First-principles data

formula, symmetry, system, functional, result, experiment
ordered Ga0.5Al0.5N, P3m1, under biaxial strain of +3% in the (0001) plane, DFT (PBEsol), lowest optical phonon frequency at Γ (imaginary shown as negative) 188.0 cm-1; direction-averaged lattice contribution to the thermal conductivity at 300 K 121.0 W/mK; phonon thermal conductivity κph in the plane normal to c at 300 K 134.8 W/mK; lattice thermal conductivity in the c direction at 300 K 93.38 W/mK; direction-averaged lattice contribution to the thermal conductivity at 300 K with every element isotopically pure 126.3 W/mK, -
fcc strontium, -, -, DFT (PBEsol), bulk modulus B0 13 GPa, bulk modulus 11.6 GPa (300 K)